1. RuAl ALD (thermal, substrate: Al-terminated RuAl(100), pulse 1: RuH₂(PF₃)₄, pulse 2: Al(N(CH₃)₂)3, pulse 3: H₂), doses: 10 Pa for 2 s then 100 Pa for 10 s then 100 Pa for 10 s, with 5 s purges: a mean-field microkinetic model on rev-vdW-DF2 (worse than guessing on published processes) (remark: this model missed its lab check; growth from the precursor alone may be false; no growth of RuAl, with solid C favoured; that may be false, as this functional puts deposition too far uphill; the co-reactant alone keeps depositing its own metal; not yet steady) net Al growth per cycle (300 °C) 0.021 atoms/nm², net Ru growth per cycle (300 °C) 0.010 atoms/nm², net Al growth per cycle (400 °C) 0.26 atoms/nm², net Ru growth per cycle (400 °C) 0.013 atoms/nm²
2. thermal ALD of RhAl on Al/Rh-terminated RhAl(110) from Rh(CH2CHCH2)(CO)2, then AlCl3, then H2, doses: 10 Pa for 2 s then 100 Pa for 10 s then 100 Pa for 10 s, with 5 s purges: a mean-field microkinetic model on r2SCAN+rVV10//rev-vdW-DF2 (worse than guessing on published processes) (remark: this model missed its lab check; the model has no sink for the precursor's carbon, so any that stays limits growth; self-limited growth, off the film's composition; not yet steady) net Al growth per cycle (100 °C) 0.00 atoms/nm², net Rh growth per cycle (100 °C) 0.17 atoms/nm²
3. thermal ALD of Al₃Sc on Al/Sc-terminated Al₃Sc(111) using ScCl₃, Al(CH₃)₂Cl and H₂ in sequence, doses: 10 Pa for 2 s then 100 Pa for 10 s then 100 Pa for 10 s, with 5 s purges: a mean-field microkinetic model on rev-vdW-DF2 (worse than guessing on published processes) (remark: this model missed its lab check; saturation is unsure, as dense layers rebuild the surface; self-limited growth, with solid C favoured) net Al growth per cycle (400 °C) 2.6 atoms/nm², net Sc growth per cycle (400 °C) 0.51 atoms/nm²
4. thermal ALD of CoAl on Al/Co-terminated CoAl(110) from CoH(PF3)4, then Al(CH3)3, then H2, doses: 10 Pa for 2 s then 100 Pa for 10 s then 100 Pa for 10 s, with 5 s purges: a mean-field microkinetic model on RPBE//rev-vdW-DF2 (worse than guessing on published processes) (remark: this model missed its lab check; growth from the precursor alone may be false; the cycles deposit an excess of the co-reactant's metal, with solid C favoured) net Al growth per cycle (400 °C) 1.5 atoms/nm², net Co growth per cycle (400 °C) 0.00 atoms/nm²
5. thermal ALD of NiAl on Al/Ni-terminated NiAl(110) from Ni(tmeda)Cl2, then Al(C2H5)3, doses: 10 Pa for 2 s then 100 Pa for 10 s, with 5 s purges, tmeda: tetramethylethylenediamine: a mean-field microkinetic model on rev-vdW-DF2 (worse than guessing on published processes) (remark: this model missed its lab check; the model has no sink for the precursor's carbon, so any that stays limits growth; no growth of NiAl, with solid C favoured; that may be false, as this functional puts deposition too far uphill; not yet steady) net Al growth per cycle (200 °C) 0.017 atoms/nm², net Ni growth per cycle (200 °C) 0.011 atoms/nm², net Al growth per cycle (300 °C) 0.057 atoms/nm², net Ni growth per cycle (300 °C) 0.00 atoms/nm²
6. thermal ALD of TiAl on Al-terminated γ-TiAl(110) from Ti(N(CH3)2)2Cl2, then AlCl3, then H2, doses: 10 Pa for 2 s then 100 Pa for 10 s then 100 Pa for 10 s, with 5 s purges: a mean-field microkinetic model on optB88-vdW//rev-vdW-DF2 (worse than guessing on published processes) (remark: this model missed its lab check; growth from the precursor alone may be false; the model has no sink for the precursor's carbon, so any that stays limits growth; saturation is unsure, as dense layers rebuild the surface; no growth of TiAl; that may be false, as this functional puts deposition too far uphill; not yet steady) net Al growth per cycle (200 °C) -0.028 atoms/nm², net Ti growth per cycle (200 °C) -0.028 atoms/nm²
7. thermal ALD of Al3Ti on Al-terminated Al3Ti(110) from TiI4, then Al(CH3)3, then H2, doses: 10 Pa for 2 s then 100 Pa for 10 s then 100 Pa for 10 s, with 5 s purges: a mean-field microkinetic model on optB88-vdW//rev-vdW-DF2 (worse than guessing on published processes) (remark: this model missed its lab check; saturation is unsure, as dense layers rebuild the surface; etching, with solid TiC favoured; that may be false, as this functional puts deposition too far uphill; the amount may depend on the film's assumed reach) net Al growth per cycle (300 °C) -1.2 atoms/nm², net Ti growth per cycle (300 °C) -0.41 atoms/nm²
8. thermal ALD process for Al₃Ta with TaI₅ as the first precursor and AlH(CH₃)₂ as the second reactant on Al-terminated Al₃Ta(110), doses: 10 Pa for 2 s then 100 Pa for 10 s, with 5 s purges: a mean-field microkinetic model on optB88-vdW//rev-vdW-DF2 (worse than guessing on published processes) (remark: this model missed its lab check; growth from the precursor alone may be false; the cycles deposit an excess of the co-reactant's metal, off the film's composition; the amount may depend on the film's assumed reach; the co-reactant alone keeps depositing its own metal) net Al growth per cycle (300 °C) 49 atoms/nm², net Ta growth per cycle (300 °C) 4.5 atoms/nm², net Al growth per cycle (400 °C) 4000 atoms/nm², net Ta growth per cycle (400 °C) 12 atoms/nm²